We ran MACE-MPA-0 (machine-learned potential) on In3GaAs4 in #160 (under biaxial strain of +0.8% in the (0001) plane) and found that its E_strain is 1.169 meV/atom and its half-trace of the in-plane stress tensor (compression negative) is 0.819 GPa.
When diamond (C) (under biaxial strain of +3.6% in the (001) plane) is calculated with LCBOP (force field), the E_strain is 47.48 meV/atom and the half-trace of the in-plane stress tensor (compression negative) is 34.11 GPa.
We ran DFT-PBE on Sr2TiSnO6 in I4/m (+3% uniaxial strain along [110]) and found that its E_strain is 7.175 meV/atom and its stress along the uniaxial loading direction (positive for tension) is 5.904 GPa.
We ran PET-MAD-S 1.6 (machine-learned potential) on Sr2TiNbO6 in P4/mmm (+1.6% uniaxial strain along [110]) and found that its E_strain is 2.401 meV/atom and its stress along the uniaxial loading direction (positive for tension) is 3.799 GPa.
We ran DFT-PBEsol on vacancy-ordered double perovskite Cs2SnCl6 in #225 (biaxially strained by +2.4% in the (001) plane, cell otherwise fixed) and found that its E_strain is 2.496 meV/atom and its half-trace of the in-plane stress tensor (compression negative) is 0.508 GPa.
We ran PET-OMat-S (machine-learned potential) on Ti4Pt3NiGe4 in #160 (under biaxial strain of +1.5% in the (0001) plane) and found that its E_strain is 6.654 meV/atom and its half-trace of the in-plane stress tensor (compression negative) is 4.020 GPa.
When H2YGaO4 in #6 (under biaxial strain of -1% in the (001) plane) is calculated with PET-MAD-S 1.6 (machine-learned potential), the E_strain is 1.186 meV/atom and the half-trace of the in-plane stress tensor (compression negative) is -2.045 GPa.
When LiMnAsO4 in #82 (+0.8% uniaxial deformation along [001]) is calculated with PET-OMat-S (machine-learned potential), the E_strain is 0.052 meV/atom and the stress along the uniaxial loading direction (positive for tension) is 0.159 GPa.